First-principles data

When orthorhombic GaIn₂Pd₈ (Immm) is calculated with r²SCAN, the enthalpy of formation is -0.5 eV/atom. We ran r²SCAN on monoclinic PtIrGe₂ (P2₁/m) and found that its D(E_F) with spin-orbit interaction is 0.15 per eV per atom. When Cs5Au4Br (Immm) is calculated with r²SCAN, the V/N is 48 Å^3/atom. When orthorhombic GaLaSr (Pnma) is calculated with r²SCAN, the solar absorptivity of the opaque material is 45 %, the luminous transmittance of a 10 nm thick film is 22 %, the spectral width of the indefinite-permittivity range is 0.00 eV and the average imaginary part of the interband relative permittivity (800–2500 nm) is 26. We ran r²SCAN on monoclinic NiZr₂P (P2₁/m) and found that its resistivity × MFP, worst axis is 38.4 ×10⁻¹⁶ Ω m². When hexagonal NbScC₂ (P6₃/mmc) is calculated with r²SCAN, the CIELAB lightness L* is 74, the color coordinate a* is -4, the yellowness (b*) is 7 and the CIELAB chroma C* is 7. When orthorhombic CoCrO₄ (cobalt(II) chromate) (Cmcm) is calculated with r2SCAN+U shifted to the HSE06 gap, the n(0) is 2.37, the high-frequency dielectric constant is 5.62, the index of refraction n for 589 nm light is 2.58, the long-wavelength birefringence is 0.098, the birefringence (λ = 589 nm) is 0.192 and the optical absorption edge at 1 μm⁻¹ (direct transitions only) is 2.62 eV. When tetragonal Tc₂NbZr (P4/mmm) is calculated with r²SCAN, the first-neighbor distance r(Nb–Tc) is 2.75 Å and the first-neighbor distance r(Zr–Tc) is 2.84 Å.